DFT results

LiNbO3-type ZnTiO3 (space group R3c) / r2SCAN+U / total magnetic moment per atom 0.0 Bohr magnetons per atom